Simulation summary

[PW6B95-D3(BJ)//ωB97X-D3(BJ)] the gas-phase protolysis Ta(N(CH3)2)5 + N2H4 → Ta(N(CH3)2)4(NH2NH) + HN(CH3)2 (remark: the same calculation in ωB97M-V missed its lab check on activation energies): ΔH‡ (298 K, singlet path, vs. separated reactants) = 22.9 kJ/mol
[HSE06] Si2N2O on Si(001), N atom (bonded to 1 H at 1.03 Å and 3 Si at 1.83 to 1.93 Å; 4.6 Å from the defect's centre; 4.7 Å into the amorphous Si2N2O from the other interface) at an O vacancy (charge +2; 2.8 Å into the amorphous Si2N2O from the interface) in a stack (remark: one small model of the interface): ground-state IAO charge of N = -0.94 e